First-principles data

r²SCAN run on Zn2Ir2La (#123) finished: Zn quadrupolar coupling constant CQ (absolute value) = 33.0 MHz, position of the highest-frequency peak in the zinc NQR spectrum = 9.43 MHz
r²SCAN run on GaSc5Sb2 (#140) finished: Sb quadrupolar coupling constant CQ (absolute value) = 154 MHz, position of the highest-frequency peak in the antimony NQR spectrum = 40.9 MHz